First-principles data

formula, case, theory, remark, C_Q(¹⁷O) [MHz]
reduced-density amorphous InGaZnO4 (ρ = 5.24 g cm⁻³), "O atom (bonded to 1 In, 1 Ga and 2 Zn; to 1 In, 1 Ga and 1 Zn without the defect; 3.10 Å from the defect) at interstitial H (charge -1; as H on metal; nearest metals Zn at 1.7 Å, Zn at 1.8 Å, Ga at 3.3 Å, In at 3.5 Å and In at 3.6 Å)", LAK on r2SCAN geometries, such values missed their lab check; a learned potential made the glass; usually not the lowest form at this charge; includes a lasting rearrangement of the glass, -2.82